{"formula": "Ir2TiGe", "sg": "I4/mmm", "xc": "r2SCAN", "reflectance dip wavelength [nm]": 630, "dip reflectance [%]": 51}